compound & theory & remark & thermodynamic threshold energy at 0 K [eV] \\
\hline
gas-phase dissociative electron attachment e⁻ + AlEt2Cl → AlEt2⁻ + Cl & CCSD(T)//ωB97X-D3(BJ) & not checked against measurements & 4.19 \\